Computed values

Q: What does r²SCAN give for the (110) surface of Fe2Co2Ni (I4mm) (film 3.5 angstroms in thickness)?
A: The average DOS within approximately ±0.2 eV of the Fermi level is 0.686 states/eV per atom, the DOS spin polarization near E_F is -58.07 % and the maximum site-projected spin moment is 3.208 Bohr magnetons.

Task: estimate the rev-vdW-DF2 result for the (001) surface of MgZrSb (I4/mmm) (film 22.1 angstroms in thickness).
Answer: WF 3.76 eV

Task: estimate the MS0 result for AgAuCuSn (P21/m) (remark: doubtful: it includes the strain energy of another functional's geometry).
Answer: heat of formation -0.05 eV atom⁻¹

Q: What does r²SCAN give for substitutional Se on the S site (SeS) (site 3 of 3) in La3CuSnS7 (P63) (1/28 substitution)?
A: The a-axis lattice constant is 10.36 Å, the length of lattice vector c is 6.131 Å, the average distance from the dopant site to its nearest neighbor is 2.371 Å and the relative variation of the volume per atom is 0.390 %.

Q: What does N12 give for Y3Ag3Al7Ge (P-1) (middle pair) (remark: doubtful: it includes the strain energy of another functional's geometry)?
A: The pair interaction energy (negative = attractive) is -0.012 eV.

Task: estimate the r²SCAN-L result for VFe6Ga (P4/mmm) (remark: doubtful).
Answer: average DOS within approximately ±0.4 eV of the Fermi level 0.759 states/eV per atom, DOS spin polarization near E_F -27.21 % and maximum site-projected spin moment 2.535 Bohr magnetons

Task: estimate the HSE result for a neutral missing P atom (VP) in glaserite-type Rb3LuP2O8 (42-atom simulation cell).
Answer: calculated largest spacing between adjacent energy levels near the Fermi level 3.167 eV, calculated energy gap between occupied and unoccupied states 1.490 eV, net spin magnetic moment per cell 1 Bohr magnetons and maximum site-projected spin moment 0.574 Bohr magnetons

Q: What does GGA-PBEsol give for substitutional Sb on the Nb site (SbNb) in NbAu2 (P6/mmm) (doped with 25% antimony)?
A: The average DOS within approximately ±0.4 eV of the Fermi level is 0.489 states/eV per atom.